Simulation summary

amorphous Si₃N₄ surface with 4.3 NH₂ nm⁻² and 4.3 NH nm⁻², reaction N-H* + Ru(dmpd)2 → N-Ru(dmpd)* + Hdmpd (Ru(dmpd)2 = bis(2,4-dimethylpentadienyl)ruthenium) at a full inhibitor layer of acetylacetone (enol) (bound by Hacac + NH2* → C5H7O2* + NH3; 3.4 per nm²), less one molecule per cell,, A = 1.16 nm², P = 10 Pa; transition-state theory on HSE06-D3(BJ)//r2SCAN+rVV10 (remark: not checked against measurements; a higher saddle may lie on the way; its edge-sharing tetrahedra may be unusually reactive; one patch of a glass that a learned potential made; the slab has a lower form; with estimated vibrations); log10 of the net rate per site in s⁻¹ at 150 °C, for this reaction in the absence of competing ones: -29.1; log10 of the net rate per site in s⁻¹ at 250 °C, for this reaction in the absence of competing ones: -23.7; log10 of the net rate per site in s⁻¹ at 350 °C, for this reaction in the absence of competing ones: -20.1